[HSE06-D3(BJ)//r2SCAN+rVV10] fluorinated β-Ga2O3(010), with 11.6 F per nm², reaction Ga* + F* + CH4(g) → Ga(CH3)* + HF(g) at a top Ga atom (originally bonded to 3 F and 2 O), 1.37 nm² cell (remark: not checked against measurements; the surface is metastable, as it has a lower form): ΔE_uptake of the ligand = 0.69 eV
[r2SCAN+rVV10] CoCl2(10-14), reaction CoH* + Cl* + H2(g) → CoH2* + HCl(g) at a top Co atom (originally bonded to 5 Cl), 1.49 nm² cell (remark: not checked against measurements; a state may be metastable; another spin state is close in energy; includes a rearrangement of the surface): ΔE_uptake of the ligand = 1.49 eV
[r2SCAN+rVV10] amorphous Al2O3 with 7.2 F per nm², reaction AlI2* + F* + SiI4(g) → AlI3* + SiFI3(g) at a top Al atom (originally bonded to 2 O and 2 F), 1.11 nm² cell (remark: not checked against measurements; a state may be metastable; one patch of a glass that a learned potential made; the surface is metastable, as it has a lower form): ΔE_uptake of the ligand = 0.83 eV
[HSE06-D3(BJ)//r2SCAN+rVV10] fivefold-coordinated site on the α-AlF3 (01-12) surface, reaction Al(CH3)2* + F* + Al(CH3)3(g) → Al(CH3)3* + AlF(CH3)2(g) at a top Al atom (originally bonded to 5 F), 1.92 nm^2 surface supercell (remark: not checked against measurements; a state may be metastable; includes a rearrangement of the surface): ΔE_uptake of the ligand = 0.76 eV
[RPBE//r2SCAN+rVV10] AgCl(100) facet, reaction Ag* + Cl* + HNMe2(g) → Ag(NMe2)* + HCl(g) at a top Ag atom (originally bonded to 4 Cl), 1.81 nm^2 surface supercell (remark: not checked against measurements; includes a rearrangement of the surface; the whole slab distorted, so it may not be the real surface): ΔE_uptake of the ligand = 1.41 eV
[RPBE//r2SCAN+rVV10] fluorinated wurtzite ZnO(10-10), with 11.9 F per nm², reaction Zn* + F* + CH3SH(g) → Zn(SCH3)* + HF(g) at a top Zn atom (originally bonded to 4 F and 1 O), 1.34 nm² cell (remark: not checked against measurements; the surface is metastable, as it has a lower form): ΔE_uptake of the ligand = -0.36 eV
[r2SCAN+rVV10] fluorinated anatase TiO2(101) with an F coverage of 10.3 nm⁻², reaction Ti(CH3)* + F* + CH4(g) → Ti(CH3)2* + HF(g) at a top Ti atom (originally bonded to 4 O and 2 F), 1.16 nm^2 surface supercell (remark: not checked against measurements; a state may be metastable): ΔE_uptake of the ligand = 2.60 eV
[rev-vdW-DF2//r2SCAN+rVV10] amorphous AlOF, reaction AlBr2* + F* + SiBr4(g) → AlBr3* + SiFBr3(g) at a top Al atom (originally bonded to 4 F and 2 O), with surface reconstruction, 1.39 nm² surface cell (remark: not checked against measurements; a state may be metastable; one site of one small amorphous model): ΔE_uptake of the ligand = 0.52 eV
[rev-vdW-DF2//r2SCAN+rVV10] bare amorphous HfO2, reaction Hf(Me2amd)* + H(Me2amd)(g) → Hf(Me2amd)2* + H* (on O) (Me2amd = N,N'-dimethylacetamidinate) at a top Hf atom (originally bonded to 5 O), 1.19 nm² cell (remark: not checked against measurements; a state may be metastable; one patch of a glass that a learned potential made): ΔE_uptake of the ligand = -0.23 eV
[rev-vdW-DF2//r2SCAN+rVV10] LaF3(0001) facet, reaction La* + F* + Hacnac(g) → La(acnac)* + HF(g) (acnac = 4-iminopent-2-en-2-olate) at a top La atom (originally bonded to 9 F), 1.33 nm^2 surface supercell (remark: not checked against measurements): ΔE_uptake of the ligand = 0.34 eV
[r2SCAN+rVV10] HfF4(100) plus one HfF4 unit, reaction Hf* + F* + HBr(g) → HfBr* + HF(g) at the added Hf atom (originally bonded to 6 F), 1.52 nm^2 surface supercell (remark: not checked against measurements): ΔE_uptake of the ligand = 0.27 eV
[RPBE//r2SCAN+rVV10] amorphous SiO2 with 4.1 F/nm², reaction Si* + F* + Ga(NMe2)3(g) → Si(NMe2)* + GaF(NMe2)2(g) at a top Si atom (originally bonded to 3 O and 1 F), 1.45 nm^2 surface supercell (remark: not checked against measurements; a state may be metastable; one patch of a glass that a learned potential made): ΔE_uptake of the ligand = 0.00 eV
[HSE06-D3(BJ)//r2SCAN+rVV10] β-ZrF4(100) slab, reaction Zr(NMe2)* + F* + Ga(NMe2)3(g) → Zr(NMe2)2* + GaF(NMe2)2(g) at a top Zr atom (originally bonded to 6 F), 1.54 nm^2 surface supercell (remark: not checked against measurements; a state may be metastable): ΔE_uptake of the ligand = 0.40 eV
[r2SCAN+rVV10] fluorinated (110) surface of rutile SnO2 bearing 9.3 F atoms per nm², reaction SnCl3* + F* + HCl(g) → SnCl4* + HF(g) at a top Sn atom (originally bonded to 5 O and 1 F), 1.29 nm^2 surface supercell (remark: not checked against measurements; a state may be metastable; sensitive to the slab's thickness; the last uptake includes an O atom's return to its site): ΔE_uptake of the ligand = 0.72 eV
[ωB97M-V//r2SCAN+rVV10] LiF(100) facet, reaction Li* + F* + Sn(acac)2(g) → Li(acac)* + SnF(acac)(g) at a top Li atom (originally bonded to 5 F), 1.18 nm^2 surface supercell (remark: not checked against measurements): ΔE_uptake of the ligand = 0.79 eV
[ωB97M-V//r2SCAN+rVV10] fluorinated m-HfO2(-111) with 18.3 F/nm², reaction Hf(NH3)* + NH3(g) → Hf(NH3)2* at a top Hf atom (originally bonded to already come out onto the surface, 6.3 Å from its site, and has 6 F), with surface reconstruction, 1.31 nm² surface cell (remark: not checked against measurements; the surface has many rebuilt forms, and lower ones may exist; the surface is metastable, as it has a lower form): ΔE_uptake of the ligand = -1.53 eV